Simulation summary

1. wurtzite AlN (P63mc), O on N's site next to S on N's site, charge +1, spin 1/2, about C1 symmetry, nucleus: N with 4 Al at 1.86 to 1.90 Å, 1.86 Å from the atom with the most spin: HSE06 hybrid DFT (remark: this charge is never the stable one) isotropic ¹⁴N hyperfine coupling a 27.8 MHz, axial ¹⁴N hyperfine coupling b (A∥ = a + 2b) 2.45 MHz, quadrupole coupling eQVzz/h of ¹⁴N -0.43 MHz, field-gradient asymmetry η 0.13, net spin on the atom (in its Voronoi cell) 0.054 electrons, net s spin on the atom (in its PAW sphere) 0.009 electrons
2. anatase TiO₂ co-doped with 1 In substituting for Ti and 1 interstitial Li per 16 formula units, lowest-energy configuration found, zero stress: HSE06 on r2SCAN+rVV10 geometries (remark: the same calculation in r2SCAN+rVV10 missed its lab check; the rutile cell can't hold a distortion that may lower it; these methods wrongly put other TiO2 phases below rutile) energy relative to the rutile phase -89.4 meV per formula unit
3. α-gallium mononitride, Li-F pair (Li_Ga–F_N), charge +1, spin 1/2, about Cs symmetry, nucleus: Ga with 4 N at 1.92 to 1.96 Å, 1.95 Å from the atom with the most spin, mean of 2 alike: HSE06 hybrid DFT quadrupole coupling eQVzz/h of ⁶⁹Ga 16.0 MHz, field-gradient asymmetry η 0.39, net spin on the atom (in its Voronoi cell) -0.006 electrons, net s spin on the atom (in its PAW sphere) -0.005 electrons, net p spin on the atom (in its PAW sphere) -0.011 electrons, net d spin on the atom (in its PAW sphere) 0.008 electrons
4. Ti₃AlC(001)–amorphous HfO₂–Ti₃AlC(001) junction, Al atom (bonded to 1 O at 1.82 Å and 8 Ti at 2.70 to 3.16 Å; bonded to the added O; in the electrode's outer plane) at interstitial O (1.8 Å into the amorphous HfO2 from the electrode's outer plane) in a stack: r2SCAN ΔSCF (remark: atoms' shifts narrowly missed their lab check; one small model of the interface; the stack's own moments are left out; the frozen core made Al's shifts 12% off in test molecules) core-level Al 2p binding-energy shift (relative to the same atom without the defect) 0.77 eV
5. Hf (P63/mmc), Ni on Hf's site at the I2 stacking fault on (0001): PBEsol on r2SCAN geometries (remark: not checked against measurements; the reference site may not be converged; a lower structure may be missing) segregation energy (on the site nearest the fault plane, negative if bound) -0.074 eV, segregation energy (on the lowest site near the fault, negative if bound) -0.185 eV
6. amorphous In-Ga oxide (In:Ga = 1:2), O atom (bonded to 1 In and 2 Ga at 1.81 to 2.20 Å) (the higher in coupling of 2 such), defect-free, quenched sample 6: r2SCAN meta-GGA (remark: such values missed their lab check; a learned potential made the glass) quadrupole coupling C_Q of ¹⁷O 6.51 MHz, field-gradient asymmetry η 0.51
7. solution-phase reaction SiH₂(NH₂)₂ + H₂O → SiH(OH)(NH₂)₂ + H₂ (solvent: water), pure water as a continuum only, non-dissociated solutes at 1 mol/L: ωB97M-V/C-PCM//B3LYP-D4 (remark: checked against only a few measurements) Gibbs energy of reaction at 25 °C -95.6 kJ/mol
8. amorphous SnO2, reaction Sn-O + NH3 → Sn-NH2 + H-O of one molecule with one Sn-O bond, mean over 3 typical bonds: rev-vdW-DF2 on r2SCAN+rVV10 geometries (remark: barely checked against measurements; a learned potential made the glass; probably about 0.2 eV too low, to judge by coupled cluster on molecules; the search is unsure in glasses with a metal; at some sites the attacked bond doesn't fully break; at some sites it includes a lasting rearrangement of the glass) transition-state energy (relative to the free gas and the empty glass) 3.08 eV
9. CH incorporated substitutionally on the sulfur sublattice of a free-standing GaS monolayer: r2SCAN+rVV10 most stable charge with Fermi level in mid gap -1 e
10. supported Zn3 cluster on low-cristobalite SiO₂(101) covered with OSiMe3 at 2.4 groups/nm² and OH at 2.4 groups/nm², no chemical reaction with the support: GGA-PBEsol (remark: the same calculation in r2SCAN+rVV10 missed its lab check; may include a change of the surface itself; an atom lies within the surface; the flat form isn't level) energy of the heaped or upright form less the flat-lying form -0.18 eV
11. monoclinic ZrO2 (P21/c), Pb on Zr's site, net spin 0 μB at charge 0 and 1 μB at charge -1: DD-r2SCAN (remark: one charge is never the lowest (negative U); the host also self-traps holes; such values missed their lab check) emission width at 0 K (hole capture at charge -1) 0.60 eV
12. rhombohedral diantimony tritelluride, B atom occupying a Te lattice site (B_Te), at the 6c position, 3 × Sb at ⟨d⟩ = 3.00 Å: DD-RSH-CAM + a hydrogenic model with r2SCAN's band mass (remark: an unsure finite-size correction; spin-orbit coupling matters here, and is left out; this method missed its lab check) transition level above valence band (0/-1) 0.00 eV, transition level below conduction band (0/-1) 0.28 eV